Computed values

| Compound | Symmetry | Method | Result |
|---|---|---|---|
| tetragonal intermetallic Ti2MoZn | P4/mmm | DFT-r2SCAN | Ti 3d electron count per atom (filled states) 3.0; titanium 3d band centre (filled states only, Fermi level at zero) -1.44 eV; Mo 4d electron count per atom (filled states) 5.6; molybdenum 4d band centre (filled states only, Fermi level at zero) -1.77 eV; Zn 3d electron count per atom (filled states) 9.9; zinc 3d band centre (filled states only, Fermi level at zero) -7.13 eV |
| hexagonal intermetallic Y6MnAl2 | P-62m | DFT-r2SCAN | Y 4d electron count per atom (filled states) 2.0; yttrium 4d band centre (filled states only, Fermi level at zero) -1.26 eV; Mn 3d electron count per atom (filled states) 5.5; manganese 3d band centre (filled states only, Fermi level at zero) -3.38 eV; Al 3p electron count per atom (filled states) 2.5; aluminum 3p band centre (filled states only, Fermi level at zero) -1.38 eV |